DFT results

| crystal | symmetry | case | theory | result | experiment |
|---|---|---|---|---|---|
| Ca1 Cu4 In1 | F-43m, No. 216 | under uniaxial strain of -1.5% in the [001] direction | LDA (VWN) | mean density of states in a window of roughly ±0.2 eV centred on E_F 0.471 states/eV per atom | - |
| Y2AgGe | Amm2 | - | r²SCAN | mean density of states in a window of roughly ±0.2 eV centred on E_F 0.575 states/eV per atom; Fermi-surface average of v_F 3.005 10⁵ m/s | - |
| Au1 Sn1 | P-6m2, No. 187 | - | PBEsol | mean density of states in a window of roughly ±0.2 eV centred on E_F 0.444 states/eV per atom; Fermi-surface average of v_F 10.28 10⁵ m/s; G_VRH 2.57 GPa; polycrystalline Young's modulus (Hill) 7.63 GPa; elastic constant C11 76.24 GPa; elastic constant C12 67.75 GPa | Au1 Sn1 (δ, P63/mmc): Young's modulus 87 GPa (bulk specimen, nanoindentation) |
| hexagonal molybdenum phosphide | - | -1% biaxial strain parallel to (11-20) | PBEsol | mean density of states in a window of roughly ±0.2 eV centred on E_F 0.389 states/eV per atom; Fermi-surface average of v_F 6.240 10⁵ m/s; direction-averaged Drude plasma frequency 5.589 eV; ρ_0λ averaged over transport directions 10.89 10⁻¹⁶ Ω m²; ΔE vs. the undeformed cell 4.264 meV atom⁻¹; average in-plane stress (tensile positive) -4.890 GPa | - |
| Ga1 Ni2 Pd1 | P4/mmm, No. 123 | -1.6% biaxial strain parallel to (110) | revTPSS | mean density of states in a window of roughly ±0.2 eV centred on E_F 0.749 states/eV per atom; Fermi-surface average of v_F 2.876 10⁵ m/s; spin polarization ratio near the Fermi energy -53.97 %; maximum site-projected spin moment 0.384 Bohr magnetons | - |
| TiAl2 | Cmmm | - | AM05 | mean density of states in a window of roughly ±0.2 eV centred on E_F 0.447 states/eV per atom | - |
| Ag1 Ga1 Pt2 | I4/mmm, No. 139 | - | PBEsol | mean density of states in a window of roughly ±0.2 eV centred on E_F 0.264 states/eV per atom; Fermi-surface average of v_F 9.797 10⁵ m/s | - |
| Sc1 Ti5 | P-62m, No. 189 | - | WC | mean density of states in a window of roughly ±0.2 eV centred on E_F 1.042 states/eV per atom | - |
| Mo4 Nb3 | R3m, No. 160 | - | LDA | mean density of states in a window of roughly ±0.2 eV centred on E_F 0.556 states/eV per atom | - |
| As1 Rh2 | Fm-3m, No. 225 | - | r²SCAN | mean density of states in a window of roughly ±0.2 eV centred on E_F 0.342 states/eV per atom; Fermi-surface average of v_F 8.210 10⁵ m/s; G_VRH 78.99 GPa; polycrystalline Young's modulus (Hill) 210.5 GPa; elastic constant C11 381.5 GPa; elastic constant C12 123.8 GPa | - |
| B1 Zr2 | R-3m, No. 166 | - | r2SCAN+rVV10+SOC | mean density of states in a window of roughly ±0.2 eV centred on E_F 0.539 states/eV per atom | - |
| Cr1 Hf2 Rh1 | P4/mmm, No. 123 | - | PBEsol | mean density of states in a window of roughly ±0.2 eV centred on E_F 0.755 states/eV per atom; Fermi-surface average of v_F 3.150 10⁵ m/s; spin polarization ratio near the Fermi energy -39.68 %; G_VRH 72.11 GPa; polycrystalline Young's modulus (Hill) 189.9 GPa; elastic constant C11 254.3 GPa | - |
| Al5 Pd1 Y1 | P4/mmm, No. 123 | - | r2SCAN+rVV10 | mean density of states in a window of roughly ±0.2 eV centred on E_F 0.285 states/eV per atom | - |
| C1 Ge1 Sn6 | P3m1, No. 156 | ε_biax = +2.4% in the (0001) plane, all other strains zero | HSE06 | mean density of states in a window of roughly ±0.2 eV centred on E_F 0.203 states/eV per atom; ΔE vs. the undeformed cell 11.17 meV atom⁻¹; average in-plane stress (tensile positive) 2.512 GPa | - |
| Au2 Cd1 Sn1 | Fm-3m, No. 225 | - | r²SCAN | mean density of states in a window of roughly ±0.2 eV centred on E_F 0.357 states/eV per atom; Fermi-surface average of v_F 11.89 10⁵ m/s; direction-averaged Drude plasma frequency 8.219 eV; ρ_0λ averaged over transport directions 9.026 10⁻¹⁶ Ω m² | - |
| Co1 Cu1 Pt8 | Cmmm, No. 65 | - | HSEsol | mean density of states in a window of roughly ±0.2 eV centred on E_F 0.526 states/eV per atom; spin polarization ratio near the Fermi energy -31.65 %; maximum site-projected spin moment 2.431 Bohr magnetons | - |
| Ni1 Rh4 | I4/m, No. 87 | - | HSE06 | mean density of states in a window of roughly ±0.2 eV centred on E_F 1.004 states/eV per atom; G_VRH 105.5 GPa; polycrystalline Young's modulus (Hill) 280.6 GPa; elastic constant C11 372.0 GPa; elastic constant C12 236.2 GPa; elastic constant C13 227.1 GPa | - |
| Au1 Cu1 | Pm-3m, No. 221 | - | HSE06 | mean density of states in a window of roughly ±0.2 eV centred on E_F 0.240 states/eV per atom; Fermi-surface average of v_F 15.03 10⁵ m/s; total-energy difference E − E_I41/amd -3.17 meV atom⁻¹ | - |
| Mo1 Sn1 Ti2 | P4/mmm, No. 123 | - | r2SCAN+rVV10 | mean density of states in a window of roughly ±0.2 eV centred on E_F 0.582 states/eV per atom; Fermi-surface average of v_F 3.302 10⁵ m/s | - |
| As1 C1 Hf1 Ti1 | P-6m2, No. 187 | - | r2SCAN-L | mean density of states in a window of roughly ±0.2 eV centred on E_F 0.602 states/eV per atom | - |
| NbRh2Al3 | P4/mmm | +1% biaxial strain in the (001) plane | r²SCAN | mean density of states in a window of roughly ±0.2 eV centred on E_F 0.376 states/eV per atom; ΔE vs. the undeformed cell 2.559 meV atom⁻¹; average in-plane stress (tensile positive) 2.755 GPa | - |
| Mo1 Rh2 | Cmcm, No. 63 | using the MoPd₂ cell parameters | PBEsol | mean density of states in a window of roughly ±0.2 eV centred on E_F 0.988 states/eV per atom; direction-averaged Drude plasma frequency 4.680 eV; ρ_0λ averaged over transport directions 8.846 10⁻¹⁶ Ω m² | - |
| Rh7 V1 | Fm-3m, No. 225 | - | r²SCAN | mean density of states in a window of roughly ±0.2 eV centred on E_F 0.940 states/eV per atom | - |
| TiMnPt2 | I4/mmm | - | AM05 | mean density of states in a window of roughly ±0.2 eV centred on E_F 0.780 states/eV per atom; Fermi-surface average of v_F 3.367 10⁵ m/s; spin polarization ratio near the Fermi energy -45.82 %; maximum site-projected spin moment 3.379 Bohr magnetons | - |